Calculated properties

gaseous PdO, name: palladium monoxide
functional: ωB97M-V//ωB97X-D3(BJ)
Pd 4d character of the excess-electron orbital in the relaxed anion: 34 %
Pd 5s character of the excess-electron orbital in the relaxed anion: 30 %
O 2p character of the excess-electron orbital in the relaxed anion: 18 %
fraction of the relaxed anion's excess-electron orbital outside the occupied free-atom shells: 18 %
RMS radius of the excess-electron orbital in the relaxed anion: 1.8 angstrom